First-principles data

Q: What does rev-vdW-DF2 give for a 3-atom Rh cluster adsorbed on Si(111) whose top Si atoms each carry one CH3 (lowest form found, unreacted with the surface) (remark: the same calculation in r2SCAN+rVV10 missed its lab check; may include a change of the surface itself; an atom lies within the surface; the lowest form lies wholly beneath the top layer; the flat form may be barely stable, or a saddle; the flat form isn't level)?
A: The binding energy per atom relative to isolated adatoms (positive = bound) is 0.67 eV, the E_(N−1) + E1 − EN (adsorbed clusters and isolated adatom) is 1.31 eV, the E_f/atom, referenced to the bulk metal is 0.53 eV and the binding energy per atom relative to free atoms (positive = bound) is 5.58 eV.